derived from HSE06, and from the study of doping limits (r2SCAN, against HSE06's band edges) predicts that NaGaP in C2/m has a width of the Fermi-level window between the doping limits of 1.54 eV.